Q: What does a mean-field microkinetic model on rev-vdW-DF2 (worse than guessing on published processes) give for thermal atomic layer deposition of rhodium on the Rh(111) surface with Rh(Me-amd)(CO)₂ followed by O₂ and then NH₃ (doses: 10 Pa for 2 s then 100 Pa for 10 s then 100 Pa for 10 s, with 5 s purges, Me-amd: N,N'-dimethylacetamidinate) (remark: this model missed its lab check; the model has no sink for the precursor's carbon, so any that stays limits growth; no growth of Rh, with solid C favoured; that may be false, as this functional puts deposition too far uphill)?
A: The net number of Rh atoms deposited per unit area per cycle at 100 °C is 0.00 atoms/nm² and the net number of Rh atoms deposited per unit area per cycle at 200 °C is 0.00 atoms/nm².

Task: estimate the a mean-field microkinetic model on RPBE//rev-vdW-DF2 (worse than guessing on published processes) result for RhSi thermal ALD with sequential Rh(CH₂CHCH₂)(CO)₂ and SiH₄ pulses on Si-terminated RhSi(011) (MnP-type cell with b < a < c) (doses: 10 Pa for 2 s then 100 Pa for 10 s, with 5 s purges) (remark: this model missed its lab check; growth from the precursor alone may be false; the model has no sink for the precursor's carbon, so any that stays limits growth; unlimited, CVD-like growth from an endless supply of gas, with solid C favoured).
Answer: net number of Rh atoms deposited per unit area per cycle at 400 °C 22 atoms/nm² and net number of Si atoms deposited per unit area per cycle at 400 °C 30 atoms/nm²